BEEF-vdW on rescaled rev-vdW-DF2 geometries predicts that Ta substituting for one Ti atom 0.2 Å below the (100) surface of TiN (remark: the same calculation in rev-vdW-DF2 missed its lab check on pure metals; reference state: run without spin, though it may be magnetic) has an energy of segregation from the corresponding site 4.2 Å deep to this site (negative if favorable) of -0.24 eV.

r2SCAN on HSE06 geometries gives a defect pair of fluorine substituting for oxygen and fluorine substituting for oxygen (FO–FO) in cubic yttrium sesquioxide (charge -1, spin 1/2, about C1 symmetry, nucleus: F with 4 Y at 2.34 to 2.49 Å and 1 F at 2.49 Å, part of the defect, 2.34 Å from the atom with the most spin) a Voronoi spin population of the atom of -0.001 electrons.

harmonic transition-state theory on r2SCAN+rVV10//rev-vdW-DF2 predicts that the reaction CH2NCH* → CH2* + HCN* on Al-terminated Ni2Al3(10-11) (remark: the same calculation in rev-vdW-DF2 missed its lab check on barriers) has a 200 °C forward rate constant, log10(k/s⁻¹) of 3.6, a 300 °C forward rate constant, log10(k/s⁻¹) of 5.3, a 400 °C forward rate constant, log10(k/s⁻¹) of 6.5 and a log10 of the backward rate constant in site⁻¹ s⁻¹ at 300 °C and unit coverages of -3.7.

r2SCAN gives N_O defect near the interface between amorphous Al2O3 and the amorphous InGaZnO4 beneath it (3-coordinated site (all Al) in amorphous Al2O3, 5.2 Å away from interface 2) (remark: one site in one model; includes a wider rearrangement of the stack; not converged with the cell's size; the same calculation in HSE06 missed its lab check) an effective correlation energy U_eff at charge state +1 of -0.10 eV and an effective correlation energy U_eff at charge state 0 of 0.70 eV.

rev-vdW-DF2//r2SCAN+rVV10 predicts that the reaction O-H* + Al2Me6 → O-Al2Me5* + CH4 (first ligand exchange) on α-cristobalite SiO2(101) slab with 4.9 single Si–OH groups per square nanometer of surface (simulation cell of area 1.63 nm²) (remark: not checked against measurements) has an adsorption energy prior to reaction (negative values indicate binding) of -0.58 eV, a net energy change from isolated reactants to isolated products of -2.33 eV, a reaction energy ΔE at the best site sampled, with reactants and products at infinite separation of -2.53 eV, a reaction energy ΔEr before product desorption, referenced to the separated reactants of -2.47 eV and a desorption energy of the gas-phase product of 0.14 eV.

LAK on r2SCAN geometries predicts that an O atom (bonded to 3 In; 2.67 Å from the defect) at an O vacancy holding one H (charge +1; as H on metal; the missing O was bonded to 2 In, 1 Ga and 1 Zn; nearest metals Ga at 1.9 Å, In at 2.3 Å, Zn at 2.5 Å, In at 2.7 Å and In at 3.9 Å) in a-InGaZnO (In:Ga:Zn = 4:1:1) (remark: such values missed their lab check; a learned potential made the glass) has a nuclear quadrupole coupling constant C_Q of ¹⁷O of 4.83 MHz.

ωB97X-D3(BJ) predicts that the gas-phase reaction Rh(acac) + GeH4 → RhH(GeH3)(acac) (acac: acetylacetonate) (remark: a ground state's spin is unsure; a species has a lower, rearranged form; the bond is only partly broken in the product) has a ΔrS(298 K, 1 bar) of -151.7 J/(mol K) and a ΔZPE_rxn of 8.5 kJ mol⁻¹.

r2SCAN gives Zn on Al's site next to a vacancy of N in wurtzite AlN (P63mc) (net spin 0 μB at charge +2 and 1 μB at charge +1) (remark: this method missed its lab check) an ε(+1/+2) − Ev of 0.73 eV and an Ec − ε(+1/+2) of 4.17 eV.

rev-vdW-DF2//r2SCAN+rVV10 gives the reaction Ga* + NH3(g) → Ga(NH3)* at a top Ga atom (originally bonded to 5 F) on amorphous GaF3 (a-GaF3) (cell area 1.39 nm²) (remark: not checked against measurements; one site of one small amorphous model) a ΔE of ligand uptake of -1.48 eV.

r2SCAN+rVV10//rev-vdW-DF2 predicts that the reaction CH3CH2OH* → CH3CHOH* + H* on Ru(0001) precovered with 5.9 CH3 per nm² (1.02 nm² cell) (remark: the same calculation in rev-vdW-DF2 missed its lab check on clean surfaces' barriers) has a reaction barrier measured from the adsorbed reactant of 0.78 eV, an ETS − E(separately adsorbed products) of 0.86 eV and an Ea,app (from the gas-phase reactant) of 0.22 eV.

r2SCAN+rVV10 predicts that a shorted capacitor of tetragonal (P4mm) PbTiO3 (001) between Ag(001) electrodes (16 cation planes thick, ending in TiO2 below and PbO above, fcc Ag strained to fit the film, abrupt single-domain model, polarized toward the top interface, planes counted from the interface that the polarization points away from) (remark: not checked against measurements; the electrode is strained by up to 5.0%) has a N(EF) in cation plane 7 of 7.9e-06 per eV per cation, a N(EF) in cation plane 8 of 1.2e-05 per eV per cation, a N(EF) in cation plane 9 of 7.6e-06 per eV per cation, a N(EF) in cation plane 10 of 0.00011 per eV per cation, a N(EF) in cation plane 11 of 0.00017 per eV per cation and a N(EF) in cation plane 12 of 0.0011 per eV per cation.

RPBE//r2SCAN+rVV10 gives the reaction Sn* + 4 F* + 2 THF(g) → Sn vacancy + SnF4(THF)2(g) at a top Sn atom (originally bonded to 6 F) on SnF4(001) (1.65 nm² cell) (remark: not checked against measurements) a net reaction energy per atom removed of 0.70 eV.

RPBE predicts that a 3-atom Fe cluster on Ta(110) (lowest form found, unreacted with the surface) (remark: the same calculation in r2SCAN+rVV10 missed its lab check) has an energy released per atom when isolated adatoms aggregate into the cluster (positive if exothermic) of 0.09 eV, a dissociation energy for loss of one atom as an isolated adatom of 0.19 eV, a formation energy per atom relative to the bulk metal of 0.20 eV and a per-atom atomisation energy of the adsorbed cluster into gas-phase atoms, leaving the clean slab of 4.07 eV.

r2SCAN predicts that an O atom (bonded to 2 Ga and 1 Zn; 2.97 Å from the defect) at interstitial H (charge -1; as a hydroxyl; nearest metals Ga at 2.3 Å, Zn at 2.4 Å, Zn at 2.6 Å, Zn at 2.7 Å and Zn at 2.9 Å) in amorphous gallium zinc oxide with an atomic Ga:Zn ratio of 1:1 (remark: not checked against measurements; a learned potential made the glass; metals trap two of the electrons; without the cell's charged background, about 0.2 eV higher per unit of positive charge; with the core hole its sign may differ) has an O 1s BE shift (initial state only) vs. mean O BE of the defect-free film of 0.02 eV and an initial-state chemical shift of the O 1s XPS binding energy from the same atom's defect-free value of 0.23 eV.

HSE06 on r2SCAN geometries predicts that an In atom (with a share of the trapped electrons; neighbours O at 2.17, 2.22, 2.26, 2.29 and 2.34 Å; nearest metal In at 2.86 Å; 1.82 Å from the defect) at an O vacancy with one H 2.8 Å away (charge -1; as H on metal; the missing O was bonded to 3 In; the metals nearest to the vacant site are In at 1.6 Å, In at 1.8 Å, In at 2.3 Å, In at 3.2 Å and Ga at 3.6 Å) in amorphous In-Ga-Zn oxide (In:Ga:Zn = 3:1:1) (remark: such values missed their lab check, which had only other elements; a learned potential made the glass; it may ionize in a larger cell; metals trap two of the electrons, and in HSE06 such forms are almost never as stable as charge +1) has a ¹¹⁵In NQCC (C_Q) of 192 MHz and a quadrupolar asymmetry parameter ηQ of 0.52.

r2SCAN on r2SCAN+rVV10 geometries gives S-site-doped 2H-MoS2 (P63/mmc) with an atomic ratio N/(S + N) of 1.56% (5.8×10²⁰ cm⁻³) (layered bulk crystal, periodic neutral dopants, pristine r2SCAN+rVV10 cell, no SOC) (remark: the same calculation in HSE06 missed its lab check) an optical (conductivity) effective mass of holes in the c direction (undoped host, RBA, same carrier density) of 1.10 m₀ and an optical mass m*_opt normal to c (undoped host, rigid bands, same hole concentration) of 0.759 m₀.